## amorphous InGaZnO4 of low density (5.24 g/cm³), O atom (bonded to 1 In, 1 Ga and 1 Zn at 1.77 to 2.09 Å), defect-free, quenched sample 2
LAK on r2SCAN geometries results
remark: such values missed their lab check; a learned potential made the glass
¹⁷O C_Q: 4.06 MHz